First-principles data

| compound | space group | case | functional | remark | result |
|---|---|---|---|---|---|
| HfZrO4 | Pc | Sc on Hf's site next to interstitial H, polar orthorhombic phase, Hf and Zr in alternate (001) planes, charge -2, atom: Sc with 7 O at 2.13 to 2.41 Å, part of the defect | r2SCAN ΔSCF | such values missed their lab check, which had only other elements | Sc 2p core-level shift with respect to Sc_Hf in the -1 charge state 0.05 eV; initial-state Sc 2p binding-energy shift with respect to the Sc_Hf defect with charge -1 0.15 eV; core-hole screening contribution to the Sc 2p binding-energy shift with respect to substitutional Sc_Hf with charge -1 -0.10 eV |
| 2H-aluminum nitride | - | N_i–Sc_Al center, charge -3, atom: Sc with 5 N at 2.10 to 2.14 Å, part of the defect | PBEsol ΔSCF on r2SCAN geometries | such values missed their lab check, which had only other elements | Sc 2p core-level shift with respect to Sc_Al in the 0 charge state -2.27 eV |